TON-SiGeO4 (9 –CF2– linkers) by the DFT code (rVV10) => bulk modulus under hydrostatic strain 31.6 GPa, static dielectric constant 4.58, mass density 2.71 g cm⁻³